First-principles data

## cubic SrLa₃Sb₃ (P2₁3, No. 198), Mössbauer signal from 121Sb nuclei
r²SCAN+rVV10 results
isomer shift against InSb (Sb): 1.30 mm/s
quadrupole coupling (Sb): -3.05 mm/s
field gradient Vzz (Sb): 6.96 ×10²¹ V/m²
field gradient's asymmetry (Sb): 0.14